Calculated properties

compound & space group & case & theory & remark & result \\
\hline
W$_2$MoS$_6$ & Cm & 2D slab, 2 layers & rev-vdW-DF2 & doubtful & ionisation energy 5.4 eV \\
Ta$_5$Nb(1 0 0) & P2/m & 8.5 Å film & r2SCAN+D3(BJ)-ATM & - & E$_{vac}$ − E$_F$ 3.8 eV \\